{"formula": "orthorhombic CuMg₃Zn₂", "sg": "Amm2, orthorhombic", "case": "in the AgMg₃Zn₂ lattice", "xc": "PBEsol", "density of states N(E) averaged over approximately EF ± 0.2 eV [states/eV per atom]": 0.272}